Simulation summary

WF6 adsorbed on a bare amorphous HfO2 slab, molecular adsorption, coverage 0.84 nm⁻² / r2SCAN+rVV10 (remark: one small patch, and a learned potential made the glass; at best metastable, as a reacted form is lower in r2SCAN+rVV10; a bond of the surface opens) / deformation energy of the surface 5.25 eV / molecular deformation energy on adsorption 5.22 eV / ΔE_int of the deformed adsorbate and slab -13.27 eV / nonlocal correlation contribution to the adsorption energy (dispersion) -0.45 eV
gaseous iPr-fmd, name: the neutral radical of the N,N'-diisopropylformamidinato ligand / binary-encounter-Bethe (BEB) theory on G0W0 levels//ωB97X-D3(BJ) (remark: not checked against measurements) / electron-impact TICS at 70 eV 23.8 Å² / electron-impact TICS at 100 eV 23.2 Å² / electron-impact TICS at 200 eV 18.5 Å² / electron-impact TICS at 500 eV 10.8 Å² / electron-impact TICS at 1000 eV 6.55 Å²
amorphous In-Ga-Zn oxide (In:Ga:Zn = 1:4:1), O atom (bonded to 3 Ga; 3.08 Å from the defect) at an O vacancy (charge 0; the missing O was bonded to 3 Ga; nearest metals Ga at 1.5 Å, Ga at 1.7 Å, Ga at 2.5 Å, Ga at 3.3 Å and Ga at 3.5 Å) / HSE06 on r2SCAN geometries (remark: such values missed their lab check; a learned potential made the glass) / C_Q (e²qQ/h) of ¹⁷O 4.37 MHz
OsAl (Pm-3m), free-standing 4.03 nm thick (110) film, 19 atomic layers, 300 K, current along [1-10] / r2SCAN meta-GGA (remark: not checked against measurements) / ballistic conductance per unit width for a Fermi level shift of -0.2 eV 52.1 G₀/nm / ballistic conductance per unit width for a Fermi level shift of -0.1 eV 50.1 G₀/nm / ballistic conductance per unit width for a Fermi level shift of +0.1 eV 47.2 G₀/nm / ballistic conductance per unit width for a Fermi level shift of +0.2 eV 45.1 G₀/nm